{"formula": "an O vacancy with added NH near the interface of amorphous SiO2 on amorphous InGaZnO4", "case": "0.8 Å into the amorphous InGaZnO4 from interface 1", "xc": "hybrid DFT (HSE06)", "remark": "one site in one model; a metastable level; this method missed its lab check", "thermodynamic charge-state transition energy (+1/0) measured from the valence band top of amorphous InGaZnO4 [eV]": 0.99}
{"formula": "NiAl", "sg": "Pm-3m", "case": "free-standing 1.27 nm diameter [111] nanowire, 54 atoms per unit cell, composition Al27Ni27", "xc": "DFT (r2SCAN)", "bond deficit of the ideal cut normalised to the bulk bond count (r_cut = 2.97 Å) [%]": 19, "fraction of undercoordinated atoms in the ideal bulk-cut structure [%]": 56}
{"formula": "interstitial O in amorphous InGaZnO4", "case": "at a site where it rests at charge 0 as a peroxide ion, with O bonded to Zn at 1.95 Å, Zn at 2.06 Å, and O bonded to Ga at 1.90 Å, In at 2.32 Å", "xc": "DD-PBE0", "remark": "a learned potential made the glass; not checked against measurements, and a related check on crystals missed; a single hole may be bound too weakly; one site in one model", "(-1/0) level's depth below the conduction band minimum [eV]": 0.30, "(-2/-1) level's depth below the conduction band minimum [eV]": 1.96, "(-1/0) level relative to the valence band maximum [eV]": 3.13, "(-2/-1) level relative to the valence band maximum [eV]": 1.47}
{"formula": "dimerized Si0.5Ge0.5(100)-(2×1) with all dimer atoms singly capped by hydrogen", "case": "etch step (*Ge)2(*SiH)GeH + Br(g) → (*Ge)2(*SiH)Ge• + HBr(g) (Br• taking H), 1.22 nm² supercell", "xc": "HSE06-D3(BJ)//r2SCAN+rVV10 with a CCSD(T) cluster correction", "remark": "this method missed its lab check on barriers; no saddle was found; one random arrangement of the alloy; semilocal DFT tends to lower or remove radicals' barriers", "maximum energy increase from any state to any later state along the reaction path, counting desorption [eV]": 0.19}
{"formula": "adsorbed CH3C on the (111) surface of molybdenum", "case": "1.2 nm² surface supercell", "xc": "rev-vdW-DF2", "Φ at 0.8 adsorbates per nm² [eV]": 4.05, "average QTAIM (Bader) charge per adsorbate at 0.8 nm⁻² [e]": -1.00, "Φ at 1.7 adsorbates per nm² [eV]": 3.87, "average QTAIM (Bader) charge per adsorbate at 1.7 nm⁻² [e]": -1.04, "Φ at 3.3 adsorbates per nm² [eV]": 3.51, "average QTAIM (Bader) charge per adsorbate at 3.3 nm⁻² [e]": -1.05}
{"formula": "an isolated pair of neutral V and Se atoms", "case": "lowest electronic state found, relative to the separate atoms", "xc": "scalar-relativistic MP2", "remark": "not checked against measurements", "interatomic potential at 0.4 Å [eV]": 2612.9, "interatomic potential at 0.45 Å [eV]": 1816.8, "interatomic potential at 0.5 Å [eV]": 1300.9, "interatomic potential at 0.6 Å [eV]": 726.5, "interatomic potential at 0.7 Å [eV]": 441.0, "interatomic potential at 0.8 Å [eV]": 276.8}
{"formula": "CN adlayer on the Si-terminated TiSi(210) surface (b < c < a)", "case": "0.97 nm² surface supercell", "xc": "rev-vdW-DF2", "remark": "not checked against measurements; at best metastable in rev-vdW-DF2; a forced packing, past saturation", "average formation energy per adsorbate at a coverage of 13.3 nm⁻², relative to gas-phase CH4, NH3 and H2 [eV]": 3.31}
{"formula": "pair of neutral Cr and Lu atoms in vacuum", "case": "lowest-lying state found, measured from the free-atom dissociation limit", "xc": "scalar-relativistic Hartree-Fock", "remark": "not checked against measurements", "interatomic potential at 0.7 Å [eV]": 636.4, "interatomic potential at 0.8 Å [eV]": 364.0, "interatomic potential at 0.9 Å [eV]": 213.4, "interatomic potential at 1 Å [eV]": 130.6, "interatomic potential at 1.1 Å [eV]": 83.54, "interatomic potential at 1.2 Å [eV]": 54.98}
{"formula": "Sn single atom + 2 V_S2 (adjacent columns) in free-standing 1H-MoS2 monolayer", "xc": "RPBE on r2SCAN+rVV10 geometries", "remark": "not checked against measurements", "ΔE‡ for passage through the sheet, relative to the landing site [eV]": 2.96}
{"formula": "beta-Si3N4", "case": "Mn_Si, charge +1, spin 1, about Cs symmetry, nucleus: Si with 4 N at 1.72 to 1.76 Å, 3.09 Å from the atom with the most spin, mean of 2 alike", "xc": "DD-PBE0 on HSE06 geometries", "remark": "the isotropic part lacks core polarization", "²⁹Si a_iso [MHz]": -7.00, "b(²⁹Si) (A∥ = a + 2b) [MHz]": -0.91}
{"formula": "W", "sg": "Im-3m", "case": "C trapped at a vacancy, exposed to CH4 and H2 at 1 bar each, equilibrium vacancy population, compound formation suppressed", "xc": "r2SCAN+rVV10 on rescaled r2SCAN geometries", "remark": "not checked against measurements", "base-10 logarithm of the solid solubility of carbon at 100 °C in atoms per matrix atom": -53.6, "base-10 logarithm of the solid solubility of carbon at 400 °C in atoms per matrix atom": -27.1, "base-10 logarithm of the solid solubility of carbon at 800 °C in atoms per matrix atom": -14.5}
{"formula": "pristine Ru(0001)", "case": "reaction RuCpEt(CO)2 → C9H9O2Ru* + H* (by C-H scission; RuCpEt(CO)2 = dicarbonyl(cyclopentadienyl)(ethyl)ruthenium) at a full inhibitor layer of acetic acid (bound by AcOH → C2H3O2* + ½ H2; 7.6 per nm²), less one molecule per cell,, 1.57 nm² slab cell, gas phase at 10 Pa", "xc": "transition-state theory on r2SCAN+rVV10", "remark": "not checked against measurements; a product has no bond to the surface, and might desorb; other bonds change too; with estimated vibrations", "log10 of the backward rate constant (s⁻¹) at 250 °C": 10.5}